Calculated properties

amorphous In-Ga-Zn-O (In:Ga:Zn = 1:1:2), Ga atom (bonded to 4 O; 3.84 Å from the defect) at an O vacancy (charge 0; the missing O was bonded to 1 In and 2 Zn; nearest metals In at 1.8 Å, Zn at 1.8 Å, Zn at 2.2 Å, Zn at 2.8 Å and In at 3.4 Å) / r²SCAN (remark: not checked against measurements; a learned potential made the glass; with the core hole its sign may differ) / Ga 1s binding energy shift without final-state effects, relative to the Ga average in the defect-free film -0.33 eV / initial-state Ga 1s core-level shift (CLS) from the same atom's binding energy in the pristine structure -0.09 eV
amorphous InGaZnO4 quenched at 3 K/ps, Ga atom (bonded to 4 O; to 5 O without the defect; 3.88 Å from the defect) at an O vacancy holding two H (charge +2; as one H on metal and a hydroxyl; the missing O was bonded to 2 In and 1 Ga; nearest metals Ga at 1.9 Å, In at 2.0 Å, In at 2.3 Å, Ga at 3.3 Å and Zn at 3.6 Å) / r²SCAN (remark: not checked against measurements; a learned potential made the glass; without the cell's charged background, about 0.2 eV higher per unit of positive charge; with the core hole its sign may differ) / Ga 1s binding energy shift without final-state effects, relative to the Ga average in the defect-free film 0.29 eV / initial-state Ga 1s core-level shift (CLS) from the same atom's binding energy in the pristine structure -0.03 eV
amorphous ternary oxide containing indium and gallium in a mole ratio of 2 to 1, Ga atom (bonded to 4 O; 2.63 Å from the defect) at interstitial H (charge -1; as H on metal; nearest metals Ga at 1.5 Å, Ga at 2.6 Å, Ga at 2.9 Å, In at 2.9 Å and In at 3.3 Å) / r²SCAN (remark: not checked against measurements; a learned potential made the glass; usually not the lowest form at this charge; includes a lasting rearrangement of the glass; without the cell's charged background, about 0.2 eV higher per unit of positive charge; with the core hole its sign may differ) / Ga 1s binding energy shift without final-state effects, relative to the Ga average in the defect-free film -0.31 eV / initial-state Ga 1s core-level shift (CLS) from the same atom's binding energy in the pristine structure -0.19 eV
amorphous In-Ga-Zn-O (In:Ga:Zn = 1:4:1), Ga atom (bonded to 4 O; 3.58 Å from the defect) at interstitial H (charge +1; as a hydroxyl; nearest metals Ga at 2.5 Å, Zn at 2.5 Å, In at 3.0 Å, Ga at 3.4 Å and In at 3.4 Å) / r²SCAN (remark: not checked against measurements; a learned potential made the glass; without the cell's charged background, about 0.2 eV higher per unit of positive charge; with the core hole its sign may differ) / Ga 1s binding energy shift without final-state effects, relative to the Ga average in the defect-free film 0.14 eV / initial-state Ga 1s core-level shift (CLS) from the same atom's binding energy in the pristine structure 0.12 eV
amorphous In-Ga-Zn-O (In:Ga:Zn = 1:3:2), Ga atom (with a share of the trapped electrons; neighbours O at 1.84, 1.85 and 1.92 Å; nearest metal Ga at 2.51 Å; 1.55 Å from the defect) at an O vacancy (charge 0; the missing O was bonded to 1 In and 3 Ga; nearest metals Ga at 1.4 Å, Ga at 1.5 Å, Ga at 2.4 Å, In at 2.4 Å and Ga at 3.2 Å) / r²SCAN (remark: not checked against measurements; a learned potential made the glass; with the core hole its sign may differ) / Ga 1s binding energy shift without final-state effects, relative to the Ga average in the defect-free film 0.05 eV / initial-state Ga 1s core-level shift (CLS) from the same atom's binding energy in the pristine structure 0.10 eV
amorphous In-Ga-Zn oxide (In:Ga:Zn = 3:1:1), Ga atom (bonded to 6 O; 4.00 Å from the defect) at an O vacancy holding one H (charge +1; as H on metal; the missing O was bonded to 2 In and 1 Zn; nearest metals In at 1.8 Å, Zn at 1.9 Å, In at 2.1 Å, In at 3.3 Å and Zn at 3.4 Å) / r²SCAN (remark: not checked against measurements; a learned potential made the glass; includes a lasting rearrangement of the glass; without the cell's charged background, about 0.2 eV higher per unit of positive charge; with the core hole its sign may differ) / Ga 1s binding energy shift without final-state effects, relative to the Ga average in the defect-free film -0.18 eV / initial-state Ga 1s core-level shift (CLS) from the same atom's binding energy in the pristine structure 0.01 eV
amorphous In-Ga-Zn-O (In:Ga:Zn = 3:2:1), Ga atom (bonded to 4 O; 3.66 Å from the defect) at interstitial H (charge +1; as a hydroxyl; nearest metals Ga at 2.4 Å, Ga at 2.7 Å, In at 2.8 Å, Ga at 3.1 Å and Ga at 3.4 Å) / r²SCAN (remark: not checked against measurements; a learned potential made the glass; without the cell's charged background, about 0.2 eV higher per unit of positive charge; with the core hole its sign may differ) / Ga 1s binding energy shift without final-state effects, relative to the Ga average in the defect-free film 0.82 eV / initial-state Ga 1s core-level shift (CLS) from the same atom's binding energy in the pristine structure 0.06 eV
amorphous In-Ga-Zn oxide (In:Ga:Zn = 1:3:6), Ga atom (bonded to 4 O; 3.59 Å from the defect) at an O vacancy holding one H (charge +1; as H on metal; the missing O was bonded to 1 Ga and 3 Zn; nearest metals Ga at 1.7 Å, Zn at 2.1 Å, Zn at 2.4 Å, Zn at 2.8 Å and Zn at 3.3 Å) / r²SCAN (remark: not checked against measurements; a learned potential made the glass; without the cell's charged background, about 0.2 eV higher per unit of positive charge; with the core hole its sign may differ) / Ga 1s binding energy shift without final-state effects, relative to the Ga average in the defect-free film 0.21 eV / initial-state Ga 1s core-level shift (CLS) from the same atom's binding energy in the pristine structure 0.05 eV
amorphous In-Ga-Zn oxide (In:Ga:Zn = 2:2:1), Ga atom (bonded to 4 O; 3.43 Å from the defect) at interstitial H (charge -1; as a hydroxyl; nearest metals Ga at 2.7 Å, In at 2.7 Å, In at 2.8 Å, In at 2.9 Å and In at 3.1 Å) / r²SCAN (remark: not checked against measurements; a learned potential made the glass; metals trap two of the electrons, and in HSE06 such forms are almost never as stable as charge +1; without the cell's charged background, about 0.2 eV higher per unit of positive charge; with the core hole its sign may differ) / Ga 1s binding energy shift without final-state effects, relative to the Ga average in the defect-free film -0.25 eV / initial-state Ga 1s core-level shift (CLS) from the same atom's binding energy in the pristine structure -0.02 eV
amorphous In-Ga-Zn-O (In:Ga:Zn = 1:2:1), Ga atom (bonded to 4 O; 3.79 Å from the defect) at an O vacancy holding two H (charge 0; as two H on metals; the missing O was bonded to 3 In; nearest metals In at 2.1 Å, In at 2.1 Å, In at 2.1 Å, Ga at 3.2 Å and Zn at 3.7 Å) / r²SCAN (remark: not checked against measurements; a learned potential made the glass; with the core hole its sign may differ) / Ga 1s binding energy shift without final-state effects, relative to the Ga average in the defect-free film -0.02 eV / initial-state Ga 1s core-level shift (CLS) from the same atom's binding energy in the pristine structure 0.00 eV
amorphous ternary oxide containing gallium and zinc in a mole ratio of 1 to 5, Ga atom (bonded to 4 O; 3.92 Å from the defect) at interstitial H (charge -1; as H on metal; nearest metals Zn at 1.6 Å, Zn at 2.7 Å, Zn at 2.8 Å, Zn at 3.0 Å and Zn at 3.2 Å) / r²SCAN (remark: not checked against measurements; a learned potential made the glass; usually not the lowest form at this charge; includes a lasting rearrangement of the glass; without the cell's charged background, about 0.2 eV higher per unit of positive charge; with the core hole its sign may differ) / Ga 1s binding energy shift without final-state effects, relative to the Ga average in the defect-free film 0.06 eV / initial-state Ga 1s core-level shift (CLS) from the same atom's binding energy in the pristine structure -0.09 eV
amorphous In-Ga-Zn oxide (In:Ga:Zn = 5:1:3), Ga atom (bonded to 4 O; 3.69 Å from the defect) at interstitial H (charge +1; as a hydroxyl; nearest metals In at 2.6 Å, Zn at 2.6 Å, In at 2.6 Å, In at 2.6 Å and In at 2.7 Å) / r²SCAN (remark: not checked against measurements; a learned potential made the glass; without the cell's charged background, about 0.2 eV higher per unit of positive charge; with the core hole its sign may differ) / Ga 1s binding energy shift without final-state effects, relative to the Ga average in the defect-free film -0.10 eV / initial-state Ga 1s core-level shift (CLS) from the same atom's binding energy in the pristine structure 0.05 eV
amorphous ternary oxide containing indium and gallium in a mole ratio of 1 to 1, Ga atom (bonded to 6 O; 3.25 Å from the defect) at an O vacancy holding two H (charge 0; as two H on metals; the missing O was bonded to 1 In and 2 Ga; nearest metals Ga at 1.8 Å, In at 2.1 Å, Ga at 2.9 Å, Ga at 3.0 Å and Ga at 3.3 Å) / r²SCAN (remark: not checked against measurements; a learned potential made the glass; includes a lasting rearrangement of the glass; with the core hole its sign may differ) / Ga 1s binding energy shift without final-state effects, relative to the Ga average in the defect-free film -0.19 eV / initial-state Ga 1s core-level shift (CLS) from the same atom's binding energy in the pristine structure -0.10 eV
amorphous Ga2O3, Ga atom (bonded to 5 O; 3.99 Å from the defect) at an O vacancy holding one H (charge -1; as H on metal; the missing O was bonded to 3 Ga; nearest metals Ga at 1.6 Å, Ga at 1.6 Å, Ga at 2.1 Å, Ga at 3.3 Å and Ga at 3.4 Å) / r²SCAN (remark: not checked against measurements; a learned potential made the glass; metals trap two of the electrons, and in HSE06 such forms are almost never as stable as charge +1; without the cell's charged background, about 0.2 eV higher per unit of positive charge; with the core hole its sign may differ) / Ga 1s binding energy shift without final-state effects, relative to the Ga average in the defect-free film 0.02 eV / initial-state Ga 1s core-level shift (CLS) from the same atom's binding energy in the pristine structure -0.09 eV
amorphous In-Ga-Zn-O (In:Ga:Zn = 4:1:1), Ga atom (bonded to 5 O; 3.41 Å from the defect) at an O vacancy (charge 0; the missing O was bonded to 2 In and 2 Ga; nearest metals Ga at 1.5 Å, Ga at 1.7 Å, In at 2.3 Å, In at 2.4 Å and Ga at 3.4 Å) / r²SCAN (remark: not checked against measurements; a learned potential made the glass; the structure isn't a minimum in HSE06; with the core hole its sign may differ) / Ga 1s binding energy shift without final-state effects, relative to the Ga average in the defect-free film 0.08 eV / initial-state Ga 1s core-level shift (CLS) from the same atom's binding energy in the pristine structure -0.06 eV
amorphous In-Ga-Zn oxide (In:Ga:Zn = 5:1:6), Ga atom (bonded to 4 O; 2.88 Å from the defect) at an O vacancy holding one H (charge +1; as H on metal; the missing O was bonded to 1 In, 1 Ga and 2 Zn; nearest metals Zn at 1.9 Å, In at 2.0 Å, Ga at 2.9 Å, Zn at 3.5 Å and Zn at 3.6 Å) / r²SCAN (remark: not checked against measurements; a learned potential made the glass; includes a lasting rearrangement of the glass; without the cell's charged background, about 0.2 eV higher per unit of positive charge; with the core hole its sign may differ) / Ga 1s binding energy shift without final-state effects, relative to the Ga average in the defect-free film 0.04 eV / initial-state Ga 1s core-level shift (CLS) from the same atom's binding energy in the pristine structure 0.21 eV
amorphous In-Ga oxide (In:Ga = 3:1), Ga atom (bonded to 4 O; 3.73 Å from the defect) at interstitial H (charge -1; as H on metal; nearest metals In at 1.8 Å, In at 2.0 Å, Ga at 2.8 Å, In at 3.0 Å and Ga at 3.7 Å) / r²SCAN (remark: not checked against measurements; a learned potential made the glass; usually not the lowest form at this charge; without the cell's charged background, about 0.2 eV higher per unit of positive charge; with the core hole its sign may differ) / Ga 1s binding energy shift without final-state effects, relative to the Ga average in the defect-free film -0.46 eV / initial-state Ga 1s core-level shift (CLS) from the same atom's binding energy in the pristine structure -0.07 eV
amorphous In-Ga-Zn-O (In:Ga:Zn = 2:1:1), Ga atom (bonded to 4 O; 2.67 Å from the defect) at interstitial H (charge +1; as a hydroxyl; nearest metals Zn at 2.5 Å, In at 2.5 Å, In at 2.6 Å, Ga at 2.7 Å and In at 3.1 Å) / r²SCAN (remark: not checked against measurements; a learned potential made the glass; without the cell's charged background, about 0.2 eV higher per unit of positive charge; with the core hole its sign may differ) / Ga 1s binding energy shift without final-state effects, relative to the Ga average in the defect-free film 0.22 eV / initial-state Ga 1s core-level shift (CLS) from the same atom's binding energy in the pristine structure 0.05 eV
amorphous ternary oxide containing indium and gallium in a mole ratio of 1 to 5, Ga atom (bonded to 5 O; 3.75 Å from the defect) at an O vacancy (charge +2; the missing O was bonded to 1 In and 3 Ga; nearest metals In at 2.0 Å, Ga at 2.2 Å, Ga at 2.4 Å, Ga at 2.8 Å and Ga at 3.3 Å) / r²SCAN (remark: not checked against measurements; a learned potential made the glass; includes a lasting rearrangement of the glass; without the cell's charged background, about 0.2 eV higher per unit of positive charge; with the core hole its sign may differ) / Ga 1s binding energy shift without final-state effects, relative to the Ga average in the defect-free film 0.47 eV / initial-state Ga 1s core-level shift (CLS) from the same atom's binding energy in the pristine structure 0.27 eV
amorphous Ga-Zn oxide (Ga:Zn = 1:1), Ga atom (bonded to 4 O; 3.88 Å from the defect) at interstitial H (charge -1; as H on metal; nearest metals Zn at 1.7 Å, Zn at 1.9 Å, Zn at 2.3 Å, Zn at 2.8 Å and Zn at 3.0 Å) / r²SCAN (remark: not checked against measurements; a learned potential made the glass; usually not the lowest form at this charge; includes a lasting rearrangement of the glass; without the cell's charged background, about 0.2 eV higher per unit of positive charge; with the core hole its sign may differ) / Ga 1s binding energy shift without final-state effects, relative to the Ga average in the defect-free film -0.23 eV / initial-state Ga 1s core-level shift (CLS) from the same atom's binding energy in the pristine structure -0.02 eV
amorphous ternary oxide containing indium and gallium in a mole ratio of 1 to 2, Ga atom (neighbours O at 1.84, 1.85 and 1.87 Å; H at 1.56 Å; nearest metal Ga at 2.96 Å; 1.56 Å from the defect) at an O vacancy holding two H (charge 0; as two H on metals; the missing O was bonded to 4 Ga; nearest metals Ga at 1.6 Å, Ga at 2.1 Å, Ga at 2.3 Å, Ga at 2.3 Å and Ga at 3.2 Å) / r²SCAN (remark: not checked against measurements; a learned potential made the glass; with the core hole its sign may differ) / Ga 1s binding energy shift without final-state effects, relative to the Ga average in the defect-free film -0.01 eV / initial-state Ga 1s core-level shift (CLS) from the same atom's binding energy in the pristine structure -0.17 eV